[a collision-limit estimate on PBE0-D3(BJ)] the gas-phase reaction YCl2(OiPr) → YCl2 + OiPr (remark: not checked against measurements): common logarithm of an upper bound on the high-pressure-limit rate constant in s⁻¹ at 200 °C = -34.4, common logarithm of an upper bound on the high-pressure-limit rate constant in s⁻¹ at 300 °C = -25.2, common logarithm of an upper bound on the high-pressure-limit rate constant in s⁻¹ at 400 °C = -18.7
[r²SCAN-D4/SMD//B3LYP-D4] the aqueous reaction CH3C(O)OOH + SiH2(OH)(SiH3) → CH3COOH + SiH2(OH)(OSiH3), undissociated molecules at 1 mol/L in pure water, no explicit solvent (remark: checked against only a few measurements): Gibbs free energy change for the reaction at 25 °C = -519.3 kJ mol⁻¹
[harmonic transition-state theory on r²SCAN+rVV10//rev-vdW-DF2] cyclo[CCCH2CHCHCHCH2CH](ads) + O(ads) → cyclo[CCCH2CHCHCCH2CH](ads) + OH(ads) on Rh(111) (remark: the same calculation in rev-vdW-DF2 missed its lab check on barriers; the slab's lower magnetic state isn't used): 200 °C forward rate constant per site at unit coverages, log10(k/s⁻¹) = -1.9, 300 °C forward rate constant per site at unit coverages, log10(k/s⁻¹) = 0.7, 400 °C forward rate constant per site at unit coverages, log10(k/s⁻¹) = 2.6, log10 of the reverse rate constant in s⁻¹ at 300 °C, per site at unit coverages = 1.6
[rev-vdW-DF2//r²SCAN+rVV10] Pt(111) (clean surface), reaction [C2H3O2]* + MoCl5 → Cl* + [C2H3O2]MoCl4* at a full inhibitor layer of acetic acid (bound by AcOH → C2H3O2* + ½ H2; 7.2 per nm²), less one molecule per cell,, in-plane cell area 1.67 nm² (remark: not checked against measurements; the adsorbed precursor is ionized, so this holds only at about one per cell): activation energy from the adsorbed state = 0.95 eV